Calculated properties

PtAl4Ge (space group No. 123); r²SCAN; mean Bader charge (Pt): -4.75 e; mean Bader charge (Al): 1.85 e; mean Bader charge (Ge): -2.64 e
C30H22N6 (space group No. 2); r2SCAN+rVV10; electrons per atom (filled shells, C 2p): 2.6; band centre from the valence band top (filled shells, C 2p): -6.27 eV; electrons per atom (filled shells, H 1s): 0.6; band centre from the valence band top (filled shells, H 1s): -7.34 eV; electrons per atom (filled shells, N 2p): 3.2; band centre from the valence band top (filled shells, N 2p): -5.02 eV
Ca2AuGa3 (space group No. 8); r²SCAN; nearest neighbours (Au–Ga): 2.61 Å; nearest neighbours (Ga–Ga): 2.61 Å; nearest neighbours (Ca–Ga): 3.07 Å
K3TbDy2O6 (space group No. 12); r²SCAN; mean Bader charge (K): 0.81 e; mean Bader charge (Tb): 2.11 e; mean Bader charge (Dy): 2.11 e; mean Bader charge (O): -1.46 e
Ag2HgSiTe3Se (space group No. 8); HSE; calculated band gap: 0.93 eV
RbLuFeS3 (space group P21/m); r2SCAN+rVV10; band centre from the valence band top (filled shells, Fe 3d): -3.60 eV; electrons per atom (filled shells, S 3p): 4.9; band centre from the valence band top (filled shells, S 3p): -3.37 eV
C12H10CuN2O6 (space group No. 9); r2SCAN+rVV10; nearest neighbours (H–O): 0.97 Å; nearest neighbours (H–C): 1.08 Å; nearest neighbours (C–O): 1.23 Å; nearest neighbours (N–C): 1.35 Å; nearest neighbours (C–C): 1.38 Å; nearest neighbours (N–Cu): 1.96 Å
MoO(PO4) (space group No. 9); HSE; calculated band gap: 2.30 eV
Na2HfTe3O12 (space group No. 166); HSE; calculated least direct gap: 3.86 eV; calculated band gap with spin-orbit coupling: 3.48 eV; calculated least direct gap with spin-orbit coupling: 3.87 eV
Li4TiOsO6 (space group No. 5); r2SCAN shifted to the HSE06 gap; calculated onset above band gap: 0.13 eV; onset of direct absorption at 10 per μm: 2.81 eV; direct absorption at 589 nm: 0.00 per μm; efficiency of an ideal solar cell 0.5 μm thick by direct absorption: 14.4 %
Rb4CuHg3F12 (space group I4/mmm); r²SCAN; distance to the next valence band of its spin: 0.49 eV
chromium pentafluoride (space group No. 19); HSE; calculated band gap: 3.15 eV